Formula; Symmetry; System; Method; Remark; Result
PtSi; Pnma; off-center substitutional Cl at the Pt site; LAK + defect scattering theory; "not checked against measurements; the crystal distorts easily, so it may depend on the cell; may depend on the cell's size; another form has nearly the same energy"; Tr(Δρ_0)/(3c) (c → 0) 52.5 μΩ cm per at.%
reaction RuH2(PF3)4(g) → Ru(s) + 4 PF3(g) + H2(g); -; -; ωB97M-V with measured sublimation enthalpies; this method missed its lab check; change in enthalpy on reaction, ΔH, at 298 K 1.90 eV